Computed values

When HgGa2 (P-3m1) is calculated with r2SCAN+rVV10, the shear modulus μ is 13 GPa and the modulus of elasticity in tension is 36 GPa.
We ran DFT-r2SCAN on the (100) surface plane of BeCl2 (beryllium chloride) (#217) and found that its surface energy per unit area is 0.23 J/m^2.
When CsZnInAs2 (cesium zinc indium arsenide) (#119) is calculated with HSE06+D3, the average volume per atom is 26.6 A^3/atom.
We ran DFT-HSE06 on BaHgGeTe4 (#40) (temperature: 300) and found that its lattice thermal cond. κ_latt ∥ c (T = 300 K, HSE06, Boltzmann eq.) is 0.59 W/mK.